Simulation summary

At the HISS level, Rh4InSn6 in I-42m shows a calculated band gap of 0.00 eV. According to optB88-vdW, a (100) film of In8Al (about 10 Å thick) has a calculated band gap of 0.00 eV.